Calculated properties

| Crystal | Space group | Case | Method | Remark | Result |
|---|---|---|---|---|---|
| monoclinic hafnium(IV) oxide | - | defect pair of La incorporated on the Hf sublattice and a Li interstitial defect, minimum-energy configuration at every charge state | hybrid DFT (HSE06) | the supercell may bias an open shell's anisotropy; not checked against measurements | change in charged-state formation energy at EF = VBM, q = +1, hydrostatic ΔV/V = -1.5% 361 meV; change in charged-state formation energy at EF = VBM, q = +1, hydrostatic ΔV/V = +1.5% -406 meV; strain-induced shift in formation energy under -2% in-plane biaxial strain on (001), q = +1, EF = E_VBM 437 meV; strain-induced shift in formation energy under +2% in-plane biaxial strain on (001), q = +1, EF = E_VBM -514 meV; ΔE^f (q = +1, EF = Ev, σ ∥ [100], ε = -1%) 55 meV; ΔE^f (q = +1, EF = Ev, σ ∥ [100], ε = +1%) -70 meV |
| hexagonal gallium mononitride | - | defect pair of Li incorporated on the Ga sublattice and S incorporated on the N sublattice, minimum-energy configuration at every charge state | hybrid DFT (HSE06) | not checked against measurements | change in defect formation energy at -1.5% volumetric strain under hydrostatic deformation, charge state 0 219 meV; change in defect formation energy at +1.5% volumetric strain under hydrostatic deformation, charge state 0 -223 meV; change in defect formation energy at -2% biaxial strain in the (001) plane for charge state 0 473 meV; change in defect formation energy at +2% biaxial strain in the (001) plane for charge state 0 -556 meV; E_form(ε = -1%) − E_form(ε = 0), uniaxial σ ∥ [100], q = 0, lowest-energy orientation 76 meV; E_form(ε = +1%) − E_form(ε = 0), uniaxial σ ∥ [100], q = 0, lowest-energy orientation -103 meV |
| wurtzite AlN | P63mc | Be on Al's site next to interstitial H, in its lowest form at each charge | hybrid DFT (HSE06) | the pair may not be bound; not checked against measurements | change in charged-state formation energy at EF = VBM, q = -2, hydrostatic ΔV/V = -1.5% 9 meV; change in charged-state formation energy at EF = VBM, q = -2, hydrostatic ΔV/V = +1.5% -17 meV; strain-induced shift in formation energy under -2% in-plane biaxial strain on (001), q = -2, EF = E_VBM 262 meV; strain-induced shift in formation energy under +2% in-plane biaxial strain on (001), q = -2, EF = E_VBM -352 meV; change in defect formation energy at -1% strain under uniaxial stress along [100] for charge state -2, most favorable orientation, Fermi level at the VBM 60 meV; change in defect formation energy at +1% strain under uniaxial stress along [100] for charge state -2, most favorable orientation, Fermi level at the VBM -64 meV |